CuZn(110) deposited on TiO₂(101) (anatase type) | r2SCAN+rVV10 with HSE06 band edges | electron barrier 0.149 eV
rhombohedral PtCoO₂(0001) on orthorhombic MgB₄(100) | r2SCAN+rVV10 with HSE06 band edges (remark: this method failed a lab check: a barrier's change between two metals on one substrate) | electron barrier 1.08 eV | hole barrier -0.407 eV